Calculations on Cu3FO4S [P-43m] with DFT-r2SCAN yield a mean density of states in a window of roughly ±0.2 eV centred on EF of 0.549 states/eV per atom.
With DFT-PBEsol, we obtain for AlCu3Mn4 [Immm] a mean density of states in a window of roughly ±0.2 eV centred on EF of 0.835 states/eV per atom.
With PBEsol+SOC, we obtain for Pd6CuAl2 [Fmmm] a mean density of states in a window of roughly ±0.2 eV centred on EF of 0.349 states/eV per atom.
Calculations on Al2FeSr [Cmcm] with DFT-PBEsol (remark: not the ground state) yield a mean density of states in a window of roughly ±0.2 eV centred on EF of 1.063 states/eV per atom, a spin polarization around the Fermi energy of -42.23 %, a G_VRH of 30.82 GPa, an isotropic Young's modulus in the Voigt–Reuss–Hill (VRH) scheme of 77.05 GPa, a largest single-site spin moment (m_max) of 1.361 μ_B and a Hill-averaged Poisson ratio of 0.250.
Calculations on NbRu2Al [P4/mmm] (-0.5% biaxial strain in the (100) plane) with AM05 yield a mean density of states in a window of roughly ±0.2 eV centred on EF of 0.304 states/eV per atom, an average vF of 4.599 10⁵ m/s, a strain energy per atom of 1.187 meV/atom and a ⟨σ∥⟩ (tension positive) of -2.303 GPa.
Calculations on Co2NbSi4Ti [P-4m2] with HSEsol (remark: doubtful: the average over energy may be far from the value at the Fermi level itself, and can even change the other way) yield a mean density of states in a window of roughly ±0.2 eV centred on EF of 0.452 states/eV per atom.
Calculations on gadolinium cuprate (Gd2CuO4) [I4/mmm] (at a pressure of 8 GPa) with DFT-r2SCAN yield a mean density of states in a window of roughly ±0.2 eV centred on EF of 0.095 states/eV per atom, a spin polarization around the Fermi energy of -5.69 % and a largest single-site spin moment (m_max) of 6.742 μ_B.
With DFT (LDA), we obtain for Au2PdSn4 [R-3m] a mean density of states in a window of roughly ±0.2 eV centred on EF of 0.421 states/eV per atom.